Computed values

Within HSE06 hybrid DFT, Cd5OS4 (I-4m2) is found to have a calculated minimum direct band gap of 1.77 eV and a calculated fundamental gap including spin–orbit effects of 1.75 eV.
the Ga3W(NO2)4(NO3)16 (11-1) surface (P1) was studied in r2SCAN+rVV10 (remark: perhaps lowered by a distortion), where its surface energy γ equals 0.18 J/m².
Within r2SCAN meta-GGA, Dy2HfO5 (P-1) is found to have a V/N of 13.4 Å^3/atom.
Within r2SCAN+rVV10, AgCuHgGeS4 (I-4) is found to have a formation energy from the elements of -0.33 eV per atom.
Within r2SCAN+U, Sr2Cr2F10·H2O (Cmce) is found to have a bulk modulus of 71 GPa.
Ca2Al3Ge (R-3m) was studied in r2SCAN meta-GGA, where its formation energy from the elements equals -0.41 eV per atom.
Within r2SCAN (on a learned potential's structures, which DFT didn't relax again where its forces were small, with any size correction from that potential's own relaxations), Sc2In4O9 (P-3c1) (ion: O, by: vacancy, directions: 3) is found to have an activation barrier for oxygen vacancy migration in three dimensions of 0.89 eV.
Within r2SCAN meta-GGA, Fe3Co (P4/mmm) is found to have a ρ of 8.23 g/cc, a formation energy ΔEcp relative to the most competing phases of 4 meV per atom, an E_coh per atom of 4.80 eV per atom and a total density of states (TDOS) at EF of 0.31 per eV per atom.
Within r2SCAN meta-GGA, V_Mo^× in orthorhombic Sc2Mo3O12 (Mo-rich) is found to have a formation energy E_f of 12.18 eV.
Within r2SCAN+rVV10, Er2RhGa3 (Cm) (remark: 4f levels left out) is found to have a calculated band gap of 0.00 eV.
the Ta3As (110) surface (P42/nbc) was studied in r2SCAN meta-GGA, where its surface energy γ equals 1.82 J/m².
C_i in AgCd2AlTe4 (I-42m) was studied in r2SCAN+rVV10, against HSE06's band edges, where its donor ionization energy equals 1.32 eV, its acceptor level position above Ev equals 1.18 eV and its depth ΔE of the deepest defect level from the closer of Ec and Ev equals 0.64 eV.